Calculated properties

| formula | space group | system | expt. | method | remark | result |
|---|---|---|---|---|---|---|
| B1 BaS | - | under 6 GPa | BaS (NaCl type, Fm-3m) at ambient pressure: smallest direct gap 3.94 eV (single crystal, 2 K, direct gap at X point) | PBEsol | - | calculated smallest direct gap 1.800 eV |
| Cs₂AgInCl₆ double perovskite | - | - | - | PET-OMAD-S (machine-learned potential) | - | bulk modulus 32 GPa |
| tetragonal ordered Hf₀.₇₅Ti₀.₂₅H₂ | I4/mmm | - | - | TPSS | doubtful: it includes the strain energy of another functional's geometry | energy of formation -0.54 eV per atom |
| rhombohedral Al₂NP | R3m | - | - | vdW-DF-C09 | without LO-TO splitting | top optical phonon 633 cm⁻¹ |